Simulation summary

Compound	System	Functional	Remark	Result
an extra F atom in amorphous Ru37Ta37N26	in one cell, at the highest saddle of the easiest endless path, with nearby atoms Ta 2.09, Ta 2.17, N 2.40 Å away, without zero-point energy	r²SCAN	not checked against measurements; for H in metallic glasses such barriers are mostly above the measured ones; a learned potential made the glass	energy barrier to permeation per permeating atom measured from gas-phase F2 -1.40 eV; energy barrier to diffusion E_diff 2.86 eV
one additional H atom incorporated in an amorphous Ta75Si25 matrix	single-cell value without ZPE, topmost saddle of the optimal percolation path, neighbors Ta (1.84 Å), Ta (1.87 Å), Ta (1.87 Å)	PBEsol on rescaled r²SCAN geometries	the same calculation in r2SCAN missed its lab check on diffusion barriers; for H in metallic glasses such barriers are mostly above the measured ones; a learned potential made the glass	energy barrier to permeation per permeating atom measured from gas-phase H2 -0.02 eV; energy barrier to diffusion E_diff 0.61 eV
an extra He atom in amorphous Ti35Al15N50	in one cell, at the highest saddle of the easiest endless path, with nearby atoms N 1.95, N 2.04, Ti 2.18, Ti 2.27, Ti 2.60 Å away, without zero-point energy	RPBE on rescaled r²SCAN geometries	not checked against measurements; for H in metallic glasses such barriers are mostly above the measured ones; a learned potential made the glass	activation energy of permeation per atom, from He gas 2.70 eV
one additional C atom incorporated in an amorphous Ru72B28 matrix	in one cell, at the highest saddle of the easiest endless path, with nearby atoms Ru 1.89, Ru 1.90, Ru 2.05, Ru 2.13, Ru 2.31 Å away, without zero-point energy	PBEsol on rescaled r²SCAN geometries	not checked against measurements; for H in metallic glasses such barriers are mostly above the measured ones; a learned potential made the glass	activation energy of permeability per atom relative to diamond 1.82 eV; energy barrier to diffusion E_diff 1.67 eV
one additional N atom incorporated in an amorphous Ta4N matrix	in one cell, at the highest saddle of the easiest endless path, with nearby atoms Ta 1.96, Ta 2.00, Ta 2.20, Ta 2.26, Ta 2.31 Å away, without zero-point energy	RPBE on rescaled r²SCAN geometries	not checked against measurements; exchange with the host's own atoms wasn't searched, and may be easier; for H in metallic glasses such barriers are mostly above the measured ones; a learned potential made the glass	energy barrier to permeation per permeating atom measured from gas-phase N2 -0.42 eV; energy barrier to diffusion E_diff 1.69 eV
an extra F atom in amorphous W36Si14N50	in one cell, at the highest saddle of the easiest endless path, with nearby atoms Si 1.76, W 2.05, N 2.25 Å away, without zero-point energy	PBEsol on rescaled r²SCAN geometries	not checked against measurements; for H in metallic glasses such barriers are mostly above the measured ones; a learned potential made the glass	energy barrier to permeation per permeating atom measured from gas-phase F2 -0.25 eV
one additional N atom incorporated in an amorphous Ru80P20 matrix	single cell, highest saddle along the lowest-barrier percolating path, neighbours Ru at 1.87, 1.89, 1.95, 2.00 Å, no ZPE	RPBE on rescaled r²SCAN geometries	not checked against measurements; for H in metallic glasses such barriers are mostly above the measured ones; a learned potential made the glass	energy barrier to permeation per permeating atom measured from gas-phase N2 2.06 eV; energy barrier to diffusion E_diff 1.29 eV
one additional O atom incorporated in an amorphous NbN matrix	in one cell, at the highest saddle of the easiest endless path, with nearby atoms Nb 2.09, Nb 2.13, Nb 2.21, Nb 2.29, Nb 2.36 Å away, without zero-point energy	r²SCAN	not checked against measurements; a cell of the glass isn't fully settled; the settled glass's own saddles weren't calculated, which makes the barrier unsure; for H in metallic glasses such barriers are mostly above the measured ones; a learned potential made the glass	permeability activation energy E_Φ per atom referenced to ³O2(g) -1.41 eV; energy barrier to diffusion E_diff 2.91 eV
an extra Ar atom in amorphous Ta36Si14N50	in one cell, at the highest saddle of the easiest endless path, with nearby atoms N 2.44, N 2.45, Ta 2.48, Ta 2.55, Si 2.59, N 2.63, Si 2.67, N 2.74, N 2.76, Ta 2.95, Ta 3.01 Å away, without zero-point energy	PBEsol on rescaled r²SCAN geometries	not checked against measurements; one hop may have a higher saddle; for H in metallic glasses such barriers are mostly above the measured ones; a learned potential made the glass	activation energy of permeation per atom, from Ar gas 7.00 eV; energy barrier to diffusion E_diff 4.13 eV
one additional C atom incorporated in an amorphous Ru70Ta30 matrix	in one cell, at the highest saddle of the easiest endless path, with nearby atoms Ru 1.97, Ru 2.05, Ru 2.08, Ta 2.13, Ru 2.15, Ru 2.36 Å away, without zero-point energy	RPBE on rescaled r²SCAN geometries	not checked against measurements; for H in metallic glasses such barriers are mostly above the measured ones; a learned potential made the glass	activation energy of permeability per atom relative to diamond 1.08 eV; energy barrier to diffusion E_diff 1.00 eV
an extra N atom in amorphous Ru37Ta37N26	in one cell, at the highest saddle of the easiest endless path, with nearby atoms Ru 1.90, Ru 1.90, Ru 2.13, Ta 2.15, Ta 2.46 Å away, without zero-point energy	RPBE on rescaled r²SCAN geometries	not checked against measurements; exchange with the host's own atoms wasn't searched, and may be easier; for H in metallic glasses such barriers are mostly above the measured ones; a learned potential made the glass	energy barrier to permeation per permeating atom measured from gas-phase N2 1.26 eV; energy barrier to diffusion E_diff 1.81 eV
one additional S atom incorporated in an amorphous WSi2 matrix	in one cell, at the highest saddle of the easiest endless path, with nearby atoms Si 2.11, Si 2.12, Si 2.34, W 2.72 Å away, without zero-point energy	RPBE on rescaled r²SCAN geometries	not checked against measurements; for H in metallic glasses such barriers are mostly above the measured ones; a learned potential made the glass	permeability activation energy E_Φ per atom referenced to ³S2(g) 2.69 eV
one additional N atom incorporated in an amorphous TaC matrix	single model, transition state limiting the easiest long-range path, neighbours C (1.35 Å), Ta (2.01 Å), Ta (2.06 Å), ZPE not included	PBEsol on rescaled r²SCAN geometries	not checked against measurements; a cell of the glass isn't fully settled; the settled glass's own saddles weren't calculated, which makes the barrier unsure; an unconverged hop may be higher; for H in metallic glasses such barriers are mostly above the measured ones; a learned potential made the glass	energy barrier to permeation per permeating atom measured from gas-phase N2 1.54 eV; energy barrier to diffusion E_diff 3.20 eV
one additional C atom incorporated in an amorphous TiN matrix	in a single cell, at the maximum saddle of the easiest endless path, nearby N 1.44, Ti 2.00, Ti 2.08, Ti 2.24, Ti 2.26, Ti 2.35 Å, excluding zero-point vibrations	r²SCAN	not checked against measurements; for H in metallic glasses such barriers are mostly above the measured ones; a learned potential made the glass	activation energy of permeability per atom relative to diamond 3.28 eV
an extra Br atom in amorphous TiSi	mean over cells, without zero-point energy	PBEsol on rescaled r²SCAN geometries	not checked against measurements; a saddle's energy may be too low, if the glass itself settled; an unconverged hop may be higher; the chain of hops may not join up in DFT; for H in metallic glasses such barriers are mostly above the measured ones; a learned potential made the glass	energy barrier to permeation per permeating atom measured from gas-phase Br2 3.10 eV
one additional Cl atom incorporated in an amorphous Ta50C25N25 matrix	in one cell, at the highest saddle of the easiest endless path, with nearby atoms Ta 2.34, Ta 2.35, Ta 2.35, N 2.57, Ta 2.57 Å away, without zero-point energy	PBEsol on rescaled r²SCAN geometries	not checked against measurements; for H in metallic glasses such barriers are mostly above the measured ones; a learned potential made the glass	energy barrier to permeation per permeating atom measured from gas-phase Cl2 2.45 eV
one additional O atom incorporated in an amorphous Ta39Al14N47 matrix	mean over sampled cells, zero-point vibrations neglected	PBEsol on rescaled r²SCAN geometries	not checked against measurements; a lower path may have been missed; an unconverged hop may be higher; for H in metallic glasses such barriers are mostly above the measured ones; a learned potential made the glass	permeability activation energy E_Φ per atom referenced to ³O2(g) -2.12 eV
an extra F atom in amorphous Ta4N	in one cell, at the highest saddle of the easiest endless path, with nearby atoms Ta 2.15, Ta 2.17, Ta 2.23, Ta 2.30 Å away, without zero-point energy	r²SCAN	not checked against measurements; for H in metallic glasses such barriers are mostly above the measured ones; a learned potential made the glass	energy barrier to permeation per permeating atom measured from gas-phase F2 -1.31 eV
one additional C atom incorporated in an amorphous Ir45Ta55 matrix	single model, transition state limiting the easiest long-range path, neighbours Ir (1.99 Å), Ta (2.06 Å), Ta (2.12 Å), ZPE not included	r²SCAN	not checked against measurements; for H in metallic glasses such barriers are mostly above the measured ones; a learned potential made the glass	activation energy of permeability per atom relative to diamond 1.40 eV; energy barrier to diffusion E_diff 3.02 eV
an extra He atom in amorphous Ti42Si8N50	mean over cells, without zero-point energy	r²SCAN	not checked against measurements; a cell of the glass isn't fully settled; the settled glass's own saddles weren't calculated, which makes the barrier unsure; for H in metallic glasses such barriers are mostly above the measured ones; a learned potential made the glass	activation energy of permeation per atom, from He gas 2.57 eV
one additional F atom incorporated in an amorphous Ta50Si20N30 matrix	in one cell, at the highest saddle of the easiest endless path, with nearby atoms Ta 2.02, Si 2.27, Ta 2.36, Ta 2.50 Å away, without zero-point energy	PBEsol on rescaled r²SCAN geometries	not checked against measurements; for H in metallic glasses such barriers are mostly above the measured ones; a learned potential made the glass	energy barrier to permeation per permeating atom measured from gas-phase F2 -0.66 eV
one additional He atom incorporated in an amorphous MoN matrix	in one cell, at the highest saddle of the easiest endless path, with nearby atoms Mo 1.83, N 1.84, N 1.96, N 1.99, Mo 2.27 Å away, without zero-point energy	PBEsol on rescaled r²SCAN geometries	not checked against measurements; a lower path may have been missed; for H in metallic glasses such barriers are mostly above the measured ones; a learned potential made the glass	activation energy of permeation per atom, from He gas 3.59 eV; energy barrier to diffusion E_diff 2.59 eV